First-principles data

[r2SCAN ΔSCF] In-Ga-Zn oxide (amorphous, 1:4:1 metal atomic ratio), Ga atom (neighbours O at 1.87, 1.87, 1.91 and 2.01 Å; H at 1.80 Å; nearest metal In at 2.95 Å; 1.8 Å from the defect) at interstitial H (charge -1; as H on metal; nearest metals Ga at 1.8 Å, In at 1.9 Å, Ga at 2.8 Å, Ga at 3.0 Å and Zn at 3.2 Å) (remark: not checked against measurements; a learned potential made the glass; usually not the lowest form at this charge; without the cell's charged background, about 0.2 eV higher per unit of positive charge): Ga 2p core-level shift (CLS) from the mean Ga binding energy in the pristine film = -0.15 eV